Calculations on gaseous MnBr(CO)3 (name: bromotricarbonylmanganese) with r2SCAN-D4//ωB97X-D3(BJ) (remark: not checked against measurements) yield an adiabatic ionisation energy of 8.32 eV, an EA_v of 1.94 eV, an electron affinity (adiabatic) of 2.34 eV and an anion vertical electron detachment energy (VEDE) of 2.54 eV.

With B2GP-PLYP-D3(BJ)//ωB97X-D3(BJ), we obtain for gaseous PI3 (name: phosphorus triiodide) (remark: not checked against measurements) an adiabatic ionisation energy of 8.58 eV, an EA_v of 1.10 eV, an electron affinity (adiabatic) of 1.99 eV and an anion vertical electron detachment energy (VEDE) of 2.95 eV.

Calculations on gaseous GaMe2(CH2Ph) (name: (benzyl)dimethylgallium) with PBE0-D3(BJ)//ωB97X-D3(BJ) (remark: not checked against measurements) yield an adiabatic ionisation energy of 7.28 eV, an electron affinity (adiabatic) of 0.24 eV and an anion vertical electron detachment energy (VEDE) of 0.96 eV.

Calculations on gaseous Ta(SH)2 (name: bis(sulfanyl)tantalum) with ωB97M-V//ωB97X-D3(BJ) (remark: not checked against measurements; unsure, as CCSD(T) disagrees; a ground state's spin is unsure) yield an adiabatic ionization energy (rearranged cation) of 6.45 eV.

Calculations on gaseous CF3C with ωB97M-V//ωB97X-D3(BJ) (remark: not checked against measurements) yield an adiabatic ionization energy (rearranged cation) of 8.37 eV.

Calculations on gaseous CHFBrI (name: bromofluoroiodomethane) with ωB97M-V//ωB97X-D3(BJ) (remark: not checked against measurements) yield an adiabatic ionization energy (rearranged cation) of 9.68 eV, an EA_v of -0.02 eV and an adiabatic electron affinity (AEA) with the anion as a loose complex of fragments of 1.31 eV.

Calculations on gaseous CF3C(O)OCO with ωB97M-V//ωB97X-D3(BJ) (remark: not checked against measurements) yield a first adiabatic ionization energy (cation fragmented but still loosely held together) of 7.30 eV.

With PBE0-D3(BJ)//ωB97X-D3(BJ), we obtain for gaseous BMe2(NHMe) (name: dimethyl(methylamino)borane) (remark: not checked against measurements) an adiabatic ionisation energy of 8.79 eV.

Calculations on gaseous GeFBr (name: bromofluorogermylene) with PBE0-D3(BJ)//ωB97X-D3(BJ) (remark: not checked against measurements) yield an adiabatic ionisation energy of 10.27 eV, an EA_v of 1.05 eV, an electron affinity (adiabatic) of 1.29 eV and an anion vertical electron detachment energy (VEDE) of 1.48 eV.

Calculations on gaseous AlH(iPr) (name: hydrido(isopropyl)aluminium) with ωB97M-V//ωB97X-D3(BJ) yield an adiabatic ionisation energy of 6.31 eV.

With CCSD(T)//ωB97X-D3(BJ), we obtain for gaseous BBrI (name: bromoiodoboron) an adiabatic ionisation energy of 6.94 eV.

Calculations on gaseous OsCp (name: (cyclopentadienyl)osmium) with r2SCAN-D4//ωB97X-D3(BJ) (remark: not checked against measurements; a structure keeps a stray imaginary mode) yield an adiabatic ionisation energy of 6.25 eV and an EA_v of 0.78 eV.

With PBE0-D3(BJ)//ωB97X-D3(BJ), we obtain for gaseous SiF2Cl (name: chlorodifluorosilyl radical) an adiabatic ionisation energy of 8.67 eV.

Calculations on gaseous NbCl5(PH3) (name: pentachloro(phosphine)niobium) with r2SCAN-D4//ωB97X-D3(BJ) (remark: not checked against measurements; DFT may falsely share the charge between the ion's pieces) yield a first adiabatic ionization energy (cation fragmented but still loosely held together) of 9.02 eV.

With CCSD(T)//ωB97X-D3(BJ), we obtain for gaseous Al(NH2) (name: amidoaluminium) (remark: not checked against measurements) an adiabatic ionisation energy of 8.48 eV.

Calculations on gaseous N2H (name: diazenyl radical) with PBE0-D3(BJ)//ωB97X-D3(BJ) (remark: the neutral has a lower form) yield an adiabatic ionisation energy of 8.48 eV.

Calculations on gaseous AlFCl (name: chlorofluoroaluminium) with CCSD(T)//ωB97X-D3(BJ) yield an adiabatic ionisation energy of 8.19 eV.

With CCSD(T)//ωB97X-D3(BJ), we obtain for gaseous IrOCl4 (name: tetrachlorooxoiridium) (remark: not checked against measurements) an adiabatic ionization energy (rearranged cation) of 10.09 eV, an EA_v of 4.09 eV and an electron affinity (adiabatic) of 4.59 eV.

With ωB97M-V//ωB97X-D3(BJ), we obtain for gaseous CF2CF2CN (remark: not checked against measurements) an adiabatic ionisation energy of 9.31 eV.

With PBE0-D3(BJ)//ωB97X-D3(BJ), we obtain for gaseous Mo(iPrCp)2H (name: hydridobis(isopropylcyclopentadienyl)molybdenum) (remark: not checked against measurements; a ground state's spin is unsure) an adiabatic ionization energy (rearranged cation) of 5.76 eV.

With ωB97M-V//ωB97X-D3(BJ), we obtain for gaseous SiCl2(dmp) (name: dichloro(3-dimethylaminopropyl)silicon) (remark: not checked against measurements) an adiabatic ionisation energy of 4.45 eV.

Calculations on gaseous AsH(NHtBu) (name: (tert-butylamido)hydridoarsenic) with ωB97M-V//ωB97X-D3(BJ) (remark: not checked against measurements) yield an adiabatic ionisation energy of 6.73 eV.

With ωB97M-V//ωB97X-D3(BJ), we obtain for gaseous FeOF (name: fluorooxoiron) (remark: not checked against measurements; the double hybrid and the other functionals disagree; a ground state's spin is unsure) an adiabatic ionisation energy of 10.82 eV.

Calculations on gaseous CH2Br (name: bromomethyl radical) with CCSD(T)//ωB97X-D3(BJ) yield an adiabatic ionisation energy of 8.56 eV.